According to GGA-PBEsol, SrMoFeP2 (space group I-4m2) has an elastic stiffness c13 of 68.79 GPa, an elastic stiffness c33 of 86.61 GPa, an elastic stiffness c44 of 38.55 GPa, a largest atomic spin magnetic moment of 1.773 μB, a Poisson's ratio (Voigt–Reuss–Hill average) of 0.320 and a longitudinal sound speed in the polycrystalline material of 4.924 km/s.
At the DFT-LDA level, Sc₂ZrTaN₄ (space group P2/m) (under uniaxial strain of +1.5% in the [001] direction) shows a density of states N(E) averaged over approximately E_F ± 0.2 eV of 0.280 states/eV per atom.
At the GW (G₀W₀@HSE06) level, rhombohedral BiAlO₃ (space group R3c) (+2% (101̄0) biaxial strain) shows a theoretical direct gap E_g,dir of 4.410 eV.
At the PBEsol+DMFT level, FeB₂ (space group R3̄m) shows a theoretical energy gap of 0.00 eV.
At the WC level, ordered Sr₀.₇₅Ca₀.₂₅O (space group Cmmm) shows a formation energy of -3.02 eV atom⁻¹.
According to DFT-LDA, Ga2B2P3Sb (space group R3m) has a harmonic mean of the directional hole effective masses of 0.234 m_e.
At the r²SCAN level, Sn₂CrTe₂F₂ (space group P4̄m2) (remark: not the ground state) shows a formation energy of -1.00 eV atom⁻¹.
According to GGA-PBEsol, Ag8SiGe3S12 (space group P1) has a theoretical direct gap E_g,dir of 1.069 eV.
At the GGA-PBEsol level, CdOsH₆ (space group R3̄) shows a volume of 7.6 Å³ per atom.
According to r²SCAN, In₃GaAs₂Sb₂ (space group Pm) has a density of states N(E) averaged over approximately E_F ± 0.2 eV of 0.050 states/eV per atom.
At the r²SCAN level, Ba₂Fe₂OSe₂H₂ (space group I4/mmm) shows an incompressibility of 60 GPa.
At the PBEsol+DMFT level, MnTeS₂ (space group R3̄m) (+2% (0001) biaxial strain) shows a largest screened d-shell local moment in the paramagnetic phase of 2.687 μB and a largest unscreened (instantaneous) d-shell local moment of 3.039 μB.
According to HSE, Mg₃Nb₆O₁₁ (space group P3̄m1) has a theoretical energy gap of 1.24 eV.
According to mTASK, Bi2SiN2O2 (space group P-3m1) has a theoretical energy gap of 1.97 eV.
At the r²SCAN level, NbPd2Al (space group P4/mmm) shows a Debye temperature Θ_D from the average sound velocity of 393.1 K.
According to r²SCAN, LuCo (space group Cmcm) has a formation energy of -0.12 eV atom⁻¹.